DFT results

According to DFT (PBEsol), Sr2MnTeO6 [I4/m] (remark: not the ground state) has a largest local spin magnetic moment μ_spin of 4.092 μ_B.
According to r2SCAN meta-GGA, MgYCu [P-62m] has a compression modulus of 63 GPa.
At the HSEsol level, fluorite CaF2 (311) (8.2 Å film) shows an electron affinity (EA) of 1.13 eV.
At the HSE06 hybrid DFT level, LaTaO4 [C2/c] shows a calculated electronic band gap of 5.63 eV.
According to HISS, a Ge(As) center in TaNbCAs [P-3m1] (1 in 8) has a near-Fermi-level density of states (DOS, window half-width ≈ 0.4 eV) of 0.242 states/eV per atom.
At the DFT (PBEsol) level, Ba2Sr6Au [Fm-3m] shows a ΔHf of -0.18 eV atom⁻¹.
According to PBEsol+U, the (001) surface of Na4UO5 [I4/m] (6.9 Å film) (remark: doubtful: it includes the strain energy of another functional's geometry) has a surface energy σ of 0.57 J m-2.
At the r2SCAN meta-GGA level, Cs2RbScF6 (110) [Fm-3m] (6.6 Å film) shows a surface energy σ of 0.28 J m-2.
According to DFT (PBEsol), a neutral v(Ca) center (14-fold site) in Ca5Zn2Sb [Fmmm] (32-atom cell) has a near-Fermi-level density of states (DOS, window half-width ≈ 0.4 eV) of 0.846 states/eV per atom.
According to r²SCAN+SOC, an Al(Cd) center in ordered Cd0.5Zn0.5O [Cmmm] (1 in 8) has a substitution energy E_sub of -4.37 eV.
At the r²SCAN+D3(BJ)-ATM level, the (010) surface of Mg2ZnO3 [Ama2] (4.0 Å film) shows a calculated Eg^dir of 2.767 eV.
At the OFR2 level, LaY2In3 [P4/mmm] (remark: doubtful: it includes the strain energy of another functional's geometry) shows a ΔHf of -0.58 eV atom⁻¹.
According to HISS, Pb3SnSe4 [I4/mmm] has a calculated electronic band gap of 0.28 eV.
At the r2SCAN meta-GGA level, the (10-10) surface of MgScPd4Ga2 [R-3m] (6.4 Å film) shows a surface energy σ of 1.39 J m-2.
At the optB88-vdW level, Ta2MoAl8Ni [P3m1] (remark: doubtful: it includes the strain energy of another functional's geometry) shows a ΔHf of -0.23 eV atom⁻¹.
At the HSE06 hybrid DFT level, a Cd(In) center (next to 3 P and 1 Sb) in In2Al4P3Sb3 [P3m1] (1 in 8) (remark: doubtful) shows a net magnetic moment of the simulation cell (spin only) of 0.000 μ_B and a largest local spin magnetic moment μ_spin of 0.000 μ_B.
At the HSE06+D3 level, As4O2Se3S [Cm] (remark: doubtful: the cell and its end members may not have kept one structure) shows a mixing enthalpy with respect to C2/m As2OS2 and C2/m As2OSe2 of -0.583 meV per atom.
At the MACE-MPA-0 (machine-learned potential) level, YWN3 [Ama2] shows a ΔHf of -1.02 eV atom⁻¹.
According to GAM, an I(S) center (next to 2 Cu and 2 Zr) in a sheet of Cu2ZrS3 (1 in 18) (remark: doubtful) has a vacuum work function of 4.51 eV.
At the sX-LDA level, GeSi5 [P2/c] shows a calculated electronic band gap of 0.77 eV.
According to DFT (PBEsol), Ti8AgPdZn2 [I4/mmm] has a compression modulus of 132 GPa.
According to r2SCAN meta-GGA, a neutral Ir(Pd) center in Y5Ir4Pd [P4/mmm] (40-atom cell, from the pure elements) has a ΔEf of 0.12 eV.
According to r²SCAN+SOC, Zn substituting for Al in Zr3In2Al [P4/mmm] (1 in 4) has a near-Fermi-level density of states (DOS, window half-width ≈ 0.4 eV) of 0.630 states/eV per atom.
According to DFT (PBEsol), WIrNi4 [F-43m] has a mean atomic volume of 11.5 Å³ per atom.
At the r2SCAN meta-GGA level, InGaS3 [Cmc21] (remark: doubtful: it includes the strain energy of another functional's geometry) shows a ΔHf of -0.80 eV atom⁻¹.
At the DFT-LDA level, an In(Si) center in Zr2Si [I4/mcm] (1 in 8) shows a near-Fermi-level density of states (DOS, window half-width ≈ 0.4 eV) of 0.656 states/eV per atom.
According to MN15-L, AgSbSe [Pnma] has a calculated electronic band gap of 0.25 eV.
At the SevenNet-0 (machine-learned potential) level, Ca2Pd6As3 [P-62m] shows a Voigt–Reuss–Hill shear modulus of 19.25 GPa, a Young's modulus (Voigt–Reuss–Hill average) of 53.65 GPa, a single-crystal elastic constant C11 of 117.4 GPa, a single-crystal elastic constant C12 of 84.00 GPa, a single-crystal elastic constant C13 of 64.45 GPa and a single-crystal elastic constant C33 of 102.6 GPa.
At the PET-OMAD-S (machine-learned potential) level, AuGaSe2 (101) [I-42m] (10.3 Å film) shows a surface energy σ of 0.29 J m-2.
At the DFT (PBEsol) level, a neutral v(F) center (site 1 of 3) in Sc2InF7 [Cmmm] (30-atom cell, from the pure elements) shows a ΔEf of 6.08 eV.
At the r²SCAN+SOC level, Ta2NbW3 [Cmmm] shows a near-Fermi-level density of states (DOS, window half-width ≈ 0.4 eV) of 0.731 states/eV per atom.
At the DFT (PBEsol) level, a neutral C interstitial in FePt4Pd4 [I4/mmm] (27-atom cell, from the pure elements) shows a ΔEf of 1.53 eV.